| Compound | System | Functional | Remark | Ionization energy [eV] |
|---|---|---|---|---|
| ZrAsBr | sheet, -1.2% uniaxial strain in its plane, at right angles to a shortest lattice vector | PW91 | doubtful | 5.17 |
| Sb2SeTe2 | sheet | PBEsol | doubtful | 5.47 |